Simulation summary

Q: What does r²SCAN give for CrON in C2/m (at 600 K)?
A: The lattice thermal conductivity within one 100 nm grain (a) is 12 W/(m K), the lattice thermal conductivity within one 100 nm grain (b) is 10 W/(m K) and the lattice thermal conductivity within one 100 nm grain (c) is 13 W/(m K).

Q: What does r²SCAN give for Bi2CuPtO6 in P21/c (at 300 K)?
A: The lattice thermal conductivity within one 100 nm grain (a) is 4.7 W/(m K), the lattice thermal conductivity within one 100 nm grain (b) is 3.5 W/(m K) and the lattice thermal conductivity within one 100 nm grain (c) is 3.1 W/(m K).

Task: estimate the r²SCAN+rVV10 result for BaCaZnBi2 in Cmc21 (at 600 K).
Answer: lattice thermal conductivity within one 100 nm grain (a) 0.85 W/(m K), lattice thermal conductivity within one 100 nm grain (b) 0.66 W/(m K) and lattice thermal conductivity within one 100 nm grain (c) 0.51 W/(m K)

Q: What does r²SCAN+rVV10 give for monoclinic germanium arsenide (at 600 K)?
A: The lattice thermal conductivity within one 100 nm grain (a) is 1.4 W/(m K), the lattice thermal conductivity within one 100 nm grain (b) is 8.7 W/(m K) and the lattice thermal conductivity within one 100 nm grain (c) is 1.8 W/(m K).

Task: estimate the r²SCAN+U result for Ca2MnWO6 in P21/c (at 600 K).
Answer: lattice thermal conductivity within one 100 nm grain (a) 2.0 W/(m K), lattice thermal conductivity within one 100 nm grain (b) 1.9 W/(m K) and lattice thermal conductivity within one 100 nm grain (c) 2.0 W/(m K)

Task: estimate the r²SCAN+U result for orthorhombic LuFeO3 in Pnma (at 600 K).
Answer: lattice thermal conductivity within one 100 nm grain (a) 2.1 W/(m K), lattice thermal conductivity within one 100 nm grain (b) 2.0 W/(m K) and lattice thermal conductivity within one 100 nm grain (c) 2.1 W/(m K)

Q: What does r²SCAN give for ScWN3 in P21/m (at 300 K)?
A: The lattice thermal conductivity within one 100 nm grain (a) is 5.5 W/(m K), the lattice thermal conductivity within one 100 nm grain (b) is 13 W/(m K) and the lattice thermal conductivity within one 100 nm grain (c) is 3.7 W/(m K).

Task: estimate the r²SCAN result for weberite-type Dy3TaO7 in C2221 (at 300 K).
Answer: lattice thermal conductivity within one 100 nm grain (a) 1.6 W/(m K), lattice thermal conductivity within one 100 nm grain (b) 1.9 W/(m K) and lattice thermal conductivity within one 100 nm grain (c) 2.4 W/(m K)